With transition-state theory on r²SCAN+rVV10, we obtain for the reaction C4H9S* → C4H9* + S* at a full inhibitor layer of butanethiol (bound by BuSH → C4H9S* + ½ H2; 6.1 per nm²) on bare W(110) (1.48 nm² cell) (remark: this method missed its lab check on layers' densities and losses; the products may lie far above their lowest places; with estimated vibrations) a log10(k_rev/s⁻¹) at 250 °C of 4.8. With transition-state theory on rev-vdW-DF2//r²SCAN+rVV10, we obtain for the reaction Mo(CO)6 → Mo(CO)5* + CO at a full inhibitor layer of (dimethylamino)dimethyl(octyl)silane (bound by SiMe2(nOct)(NMe2) + H* → SiC10H23* + C2H7N; 2.8 per nm²) on amorphous SiO2 with 4.1 OH per nm² (1.45 nm² cell, gas at 10 Pa) (remark: not checked against measurements; a higher saddle may lie on the way; an unconfirmed saddle; one patch of a glass that a learned potential made; the slab has a lower form; with estimated vibrations) an Arrhenius activation energy at 250 °C, relative to the adsorbed state of 3.21 eV, a log10 of the rate constant from the adsorbed state in s⁻¹ at 250 °C of -18.8, a log10(k_rev/s⁻¹) at 250 °C of 11.3 and a log10 of the reaction probability per impingement at T = 250 °C of -30.0.